First-principles data

crystal; space group; case; method; remark; magnetization M [μB per atom]
FeCoPt; I4mm; (110) surface, 7.6 Å film; HSEsol; -; 1.9
Ni2FeB2; #12; -; GGA-PBEsol; -; 0.4
CdVO3; Pnma; (100) surface, 14.3 Å film; BEEF-vdW; -; 0.2
Al2FeMn; #225; (110) face, 6.1 Å thick film; HSE; -; 1.5
SrRuAlO6; P312; -; GGA-PBEsol; -; 0.1
Pt3U; #194; -; LDA; -; 0.3
KRbU2O6; Fm-3m; -; GGA-PBEsol; -; 0.2
RuCr8; #139; (110) face, 6.0 Å thick film; GGA-PBEsol; doubtful; 0.0
Co8Ni2Pt; C2/m; -; r2SCAN+rVV10; -; 1.5
VPd3; Pm-3m; (111) surface, 4.4 Å film; r2SCAN+SOC; -; 0.5
NiCsC2N2Br; #139; -; optPBE-vdW; -; 0.1
InPd2Pu2; #127; (100) face, 7.4 Å thick film; PBEsol+SOC; not the ground state; 2.1
Ir5Cr; #38; (110) face, 5.7 Å thick film; r²SCAN; doubtful; 0.2
Al4NiCo2; #160; (11-20) face, 6.8 Å thick film; HSE; -; 0.4
VK2Br6; #225; (111) face, 11.7 Å thick film; BEEF-vdW; -; 0.1
Mn2TaS6; #12; two-dimensional crystal, 1 monolayer; v2-sregTM; doubtful: the k-mesh, or the interpolation on it, may be too coarse; 0.6
VTa2O6; #136; (100) face, 9.5 Å thick film; PBEsol+U; not the ground state; 0.3
Ni3K2S4; #70; (010) face, 5.0 Å thick film; GGA-PBEsol; -; 0.2
RuCo2Cu; I-4m2; (100) surface, 5.3 Å film; HSE; -; 1.5
IrCoRh2Mn2Si2; #115; -; r²SCAN; -; 1.3
VSiO3; -; (001)-oriented film, ≈10-Å-thick layer, indices in the ordered crystal's lattice basis; GGA-PBEsol; not the ground state; 0.5
Al2MnTi; #123; (110) face, 5.9 Å thick film; GGA-PBEsol; -; 0.5
PtNiMn2S4O16; #12; -; TASK; -; 0.4
Pt7Cr; #2; -; GGA-PBEsol; -; 0.2